First-principles data

According to BEEF-vdW, Na incorporated on the Ta sublattice (Na<sub>Ta</sub>) in CuAl2-type NiTa<sub>2</sub> (substitution level 1/16) has a density of states within about 0.4 eV of the Fermi level of 0.938 states/eV per atom.
According to r2SCAN+rVV10, the (0001) surface plane of Cu<sub>3</sub>In<sub>2</sub> (space group P-3m1, #164) (21.5 Å thick layer) has a surface energy of 1.3 J/m2.